When RhAgCu4 (space group P4/mmm) is calculated with PET-OMAD-S (machine-learned potential), the bulk modulus is 160 GPa.
When W2TiCr3 (space group Amm2) is calculated with MS1, the density of states within about 0.2 eV of the Fermi level is 0.519 states/eV per atom.
We ran DFT-r2SCAN on monoclinic CdH2O2 (+3% (001) biaxial strain) and found that its energy relative to the unstrained cell is 3.161 meV/atom and its mean in-plane stress, positive in tension is 1.595 GPa.
When RhZnZr (space group P4/nmm) is calculated with DFT-PBEsol, the density of states within about 0.4 eV of the Fermi level is 0.597 states/eV per atom and the highest zone-centre vibration of the computed cell is 242.0 cm⁻¹.
We ran DFT (LDA) on PdSi2 (space group I4/mcm) and found that its lowest optical phonon at the zone centre (negative if imaginary) is 80.18 cm⁻¹.
We ran PET-OMat-S (machine-learned potential) on AlC2Ti (space group P4/mmm) and found that its bulk modulus is 210 GPa.
We ran DFT-PBEsol on K2MgTe4Ti (space group I-42m) and found that its lowest optical phonon at the zone centre (negative if imaginary) is 52.07 cm⁻¹.
We ran DD-RSH-CAM on BaTe (space group Pm-3m) (-1.5% biaxial strain in the (001) plane) and found that its theoretical band gap is 1.42 eV.
When AlIn2N4Sc (space group C2/m) is calculated with DFT-PBEsol, the hole mass (harmonic mean over directions) is 0.480 m_e, the shear modulus (Hill average) is 118.4 GPa, the Young's modulus (Hill average) is 296.6 GPa, the Poisson's ratio (Hill average) is 0.253 and the longitudinal speed of sound in a polycrystal is 7.341 km/s.
When Sr8N4Se (space group F-43m) is calculated with r2SCAN+D3(BJ)-ATM, the volume is 28.0 Å³ per atom.
We ran DFT-PBEsol on MoAl2 (space group P4/mmm) and found that its resistivity from phonons at 300 K (in the basal plane) is 18.50 μΩ cm, its resistivity from phonons at 300 K (along c) is 24.44 μΩ cm, its electron-phonon coupling constant λ is 0.294 and its electrons' mean free path at 300 K is 8.130 nm. Experiment gives MoAl2 (phase not stated) a resistivity of 241 μΩ cm (293 K).
We ran DFT-r2SCAN on Si2WZr (space group P2_1/m) and found that its volume is 15.8 Å³ per atom.
When Bi2Mg (space group I4_122) is calculated with DFT-PBEsol, the lowest optical phonon at the zone centre (negative if imaginary) is 14.52 cm⁻¹.
When GaTaTiW (space group F-43m) is calculated with DFT (LDA), the volume is 15.5 Å³ per atom.
We ran DFT-HSE06 on Al3MoTi2 (space group P2/m) and found that its volume is 15.5 Å³ per atom.
When AuIn3Zr4 (space group P4/mmm) is calculated with SevenNet-l3i5 (machine-learned potential), the elastic constant C44 is 46.19 GPa, the Poisson's ratio (Hill average) is 0.379, the longitudinal speed of sound in a polycrystal is 3.887 km/s, the transverse speed of sound in a polycrystal is 1.718 km/s and the elastic Debye temperature is 206.6 K.